First-principles data

LDA predicts that ZrO2 (space group Pca21) (remark: doubtful: it includes the strain energy of another functional's geometry) has a formation energy of -3.86 eV/atom. Experimentally, ZrO2 (phase not stated) has a formation enthalpy of -1100.8 kJ/mol (298 K).

PBEsol predicts that MoSn2S3Se3 (space group P3m1) (at 0.5 GPa) (remark: doubtful) has a DOS near E_F (about ±0.2 eV) of 0.200 states/eV per atom.

LDA gives monoclinic NiPtV₂Si₄ (space group No. 6) an average volume per atom of 13.6 A^3/atom.

r2SCAN gives orthorhombic ZnCd₂SeTe₂ (space group No. 44) ((100) biaxial strain, ε = +1%) an average volume per atom of 31.1 A^3/atom.